{"compound": "the second transition state in the aqueous cleavage of the Ge-Ge bond of Ge(GeH3)(OH)2-GeH3 (a cluster model of germanium) by OH⁻", "system": "2 further explicit waters, etchant at 1 mol/L, associative path; at this point: Ge-Ge breaks", "method": "B3LYP-D4/C-PCM", "Ge-Ge distance (bond to the leaving group) [Å]": 3.375, "magnitude of the imaginary frequency [cm-1]": 69}
{"compound": "the aqueous oxidation of the Si-H bond of SiH2(SiH3)-H (a cluster model of silicon) by H2O2 with HF", "system": "3 further explicit waters, etchant at 1 mol/L, its parts already together, an alternative to the lowest path found, one-step oxidation", "method": "LC-ωPBE-D3(BJ)/SMD//B3LYP-D4", "remark": "this method missed its lab check", "Gibbs energy barrier at 25 °C (largest rise from the reactants or any minimum reached first) [kJ/mol]": 160.3}